With a learned potential, at 300 K with vibrations, on a structure that the potential relaxed and DFT didn't, we obtain for Pr2MgAu5Zn2 (space group R-3m) a volume at 300 K from a machine-learned potential including vibrational effects of 20.32 Å^3/atom.

Calculations on neodymium orthotantalate (space group P21/c) with DFT (PBEsol) (remark: without LO-TO splitting) yield a maximum zone-center phonon frequency (no LO-TO splitting) of 847 cm^-1.